Calculations on Mg3CdS4 (P-43m) with r2SCAN meta-GGA (remark: without LO-TO splitting) yield a highest optical phonon frequency at Γ of 343 1/cm.